We ran LDA on monoclinic AgAlO8SSe (C2/m, monoclinic) (ordered C2/m structure with 0% unlike-atom pairs) (remark: doubtful: it includes the strain energy of another functional's geometry) and found that its formation energy from the elements is -1.41 eV atom⁻¹. When trigonal CGe9Si2 (P3m1, trigonal) is calculated with r2SCAN, the formation energy from the elements is 0.25 eV atom⁻¹. We ran TM on rhombohedral Cd2Pb3Se5 (R-3m, rhombohedral) (remark: doubtful: it includes the strain energy of another functional's geometry) and found that its formation energy from the elements is -0.53 eV atom⁻¹. When triclinic CaO10Si4Sr (P1, triclinic) is calculated with MACE-MPA-0 (machine-learned potential) (remark: doubtful), the formation energy from the elements is -2.98 eV atom⁻¹. When tetragonal magnesium zirconate (MgZrO3) (P4mm, tetragonal) is calculated with SevenNet-0 (machine-learned potential), the formation energy from the elements is -2.75 eV atom⁻¹. When tetragonal AuIn3Rh4 (P4/mmm, tetragonal) is calculated with PET-OMat-S (machine-learned potential), the formation energy from the elements is -0.30 eV atom⁻¹. We ran MS-PBEl on monoclinic BiGeS2ScY3 (Pm, monoclinic) (remark: doubtful: it includes the strain energy of another functional's geometry) and found that its formation energy from the elements is -1.41 eV atom⁻¹. When trigonal Ag3Co4Ir (P3m1, trigonal) is calculated with r2SCAN (remark: doubtful: it includes the strain energy of another functional's geometry), the formation energy from the elements is 0.19 eV atom⁻¹. When orthorhombic ordered Cd0.5Zn0.5Se (Pmc21, orthorhombic) is calculated with PET-OMAD-S (machine-learned potential), the formation energy from the elements is -0.61 eV atom⁻¹. We ran vdW-DF on HfReSe3Te (P3m1) and found that its formation energy from the elements is -0.59 eV atom⁻¹. When YIr2In (P63/mmc) is calculated with LDA (remark: doubtful: it includes the strain energy of another functional's geometry), the formation energy from the elements is -0.41 eV atom⁻¹. We ran SevenNet-0 (machine-learned potential) on tetragonal AgBi4Pd3Sr2 (P-4m2, tetragonal) and found that its formation energy from the elements is -0.55 eV atom⁻¹. We ran vdW-DF-C09 on monoclinic Hg3Se2Sn3Te4 (Cm, monoclinic) (remark: doubtful: it includes the strain energy of another functional's geometry) and found that its formation energy from the elements is -0.27 eV atom⁻¹. We ran LDA on tetragonal AgCdPS4 (I-4, tetragonal) and found that its formation energy from the elements is -0.48 eV atom⁻¹. When trigonal PtS10Sn2Ta2 (P-3m1, trigonal) is calculated with LDA (remark: doubtful: it includes the strain energy of another functional's geometry), the formation energy from the elements is -0.75 eV atom⁻¹. We ran r2SCAN on rhombohedral AlIn5N4P2 (R3, rhombohedral) and found that its formation energy from the elements is -0.18 eV atom⁻¹. When tetragonal Al4In2P3Sb3 (P-4m2, tetragonal) is calculated with HSE06 (remark: doubtful: it includes the strain energy of another functional's geometry), the formation energy from the elements is -0.35 eV atom⁻¹. We ran RPA@r²SCAN on tetragonal LiNiSc2 (P4/mmm, tetragonal) and found that its formation energy from the elements is -0.16 eV atom⁻¹. We ran r2SCAN on monoclinic CoO4TiV (Cm, monoclinic) and found that its formation energy from the elements is -2.42 eV atom⁻¹. We ran SevenNet-0 (machine-learned potential) on monoclinic MoN2Ta2W (P21/m, monoclinic) and found that its formation energy from the elements is -0.79 eV atom⁻¹. We ran HSE06 on monoclinic Au3Bi3SeTe5 (Cm, monoclinic) and found that its formation energy from the elements is -0.12 eV atom⁻¹. When monoclinic FeRe (C2/m, monoclinic) is calculated with PBEsol, the formation energy from the elements is 0.02 eV atom⁻¹. We ran optB88-vdW on SrNi2Ga2 (P4/nmm) (remark: doubtful: it includes the strain energy of another functional's geometry) and found that its formation energy from the elements is -0.45 eV atom⁻¹. We ran LAK on tetragonal FO3Pb2Sc (P4/nmm, tetragonal) (remark: doubtful: it includes the strain energy of another functional's geometry) and found that its formation energy from the elements is -2.50 eV atom⁻¹. When orthorhombic Ni3Pd3V2 (Fmmm, orthorhombic) is calculated with optB88-vdW (remark: doubtful: it includes the strain energy of another functional's geometry), the formation energy from the elements is -0.14 eV atom⁻¹. We ran PBEsol on Sn3ZnTe4 (R-3m) and found that its formation energy from the elements is -0.24 eV atom⁻¹. We ran MACE-MPA-0 (machine-learned potential) on hexagonal Al3NiPtZnZr3 (P-6, hexagonal) and found that its formation energy from the elements is -0.71 eV atom⁻¹. We ran PBEsol on hexagonal Ag2Sn3Sr (P6/mmm, hexagonal) and found that its formation energy from the elements is -0.26 eV atom⁻¹. We ran LDA on trigonal Mo2S2Se4Sn (P3m1, trigonal) (remark: doubtful: it includes the strain energy of another functional's geometry) and found that its formation energy from the elements is -0.47 eV atom⁻¹. We ran optB88-vdW on trigonal Al2Au3Ca2Pd (P3m1, trigonal) (remark: doubtful: it includes the strain energy of another functional's geometry) and found that its formation energy from the elements is -0.76 eV atom⁻¹. When tetragonal RuTi4 (I4/m, tetragonal) is calculated with LAK (remark: doubtful: it includes the strain energy of another functional's geometry), the formation energy from the elements is -0.33 eV atom⁻¹. When orthorhombic Al2Ca4Cu5Zn (Amm2, orthorhombic) is calculated with PET-OMAD-S (machine-learned potential), the formation energy from the elements is -0.21 eV atom⁻¹.